Calculated properties

## AuPbCl$_3$ (Pm, no. 6)
HISS results
calculated direct band gap: 4.792 eV

## B$_3$N$_2$As (P3m1, no. 156), under 8 GPa pressure
WC results
mean density of states in a window of roughly ±0.2 eV centred on E$_F$: 0.085 states/eV per atom

## Sc$_2$NbZn (P4/mmm, no. 123), -2.4% biaxial strain parallel to (100)
hybrid DFT (HSE06) results
remark: without LO-TO splitting
ω$_{max}$(Γ): 240 cm^-1

## Hg$_2$AsI$_2$ (P-1, no. 2)
rVV10 results
mean atomic volume: 34.3 Å3/atom

## AgSb$_2$ (P-3m1, no. 164)
DFT (r2SCAN) results
product of resistivity and electron mean free path along the c direction: 12.36 10⁻¹⁶ Ω m²

## In$_4$NP$_2$As (R3m, no. 160)
hybrid DFT (HSE06) results
bulk modulus B: 73 GPa

## RhCoP (F-43m)
hybrid DFT (HSE06) results
formation energy per atom: -0.58 eV/atom

## Ga$_2$AlPAs$_2$ (Cm, no. 8)
SOGGA11 results
m$_h$* (harmonic average over directions): 0.189 m_e

## Mg$_2$Hg$_2$SeTe$_3$ (P3m1, no. 156)
MACE-MPA-0 (machine-learned potential) results
bulk modulus B: 34 GPa

## TaNb4CN4 (P3m1)
MACE-MPA-0 (machine-learned potential) results
mean atomic volume: 11.1 Å3/atom

## LaRu$_2$Si$_2$B (P4/mmm, no. 123)
PBEsol+DMFT results
largest long-lived d-shell local moment in the paramagnetic state: 0.034 μ_B
largest unscreened (instantaneous) d-shell local moment: 1.459 μ_B
quasiparticle mass renormalization: 1.062

## Ga2SeS (P3m1)
HSE06+D3(BJ) results
calculated energy band gap: 1.98 eV

## In$_4$N$_3$P (Pm, no. 6)
DFT (PBEsol) results
formation energy per atom: 0.06 eV/atom

## Nb$_5$RuCN$_5$ (P3m1, no. 156)
DFT (PBEsol) results
remark: without LO-TO splitting
ω$_{max}$(Γ): 685 cm^-1

## ZrRhPdAu (Pmmm, no. 47), +1.6% axial strain along [010] at fixed cross-section
SOGGA results
mean density of states in a window of roughly ±0.2 eV centred on E$_F$: 0.201 states/eV per atom
Fermi-surface average of v$_F$: 3.571 10⁵ m/s
ΔE vs. the undeformed cell: 3.760 meV per atom
σ (uniaxial, tension positive): 4.811 GPa

## BaCaIr$_2$N$_2$ (P-4m2, no. 115)
rev-vdW-DF2 results
remark: doubtful: it includes the strain energy of another functional's geometry
formation energy per atom: -0.68 eV/atom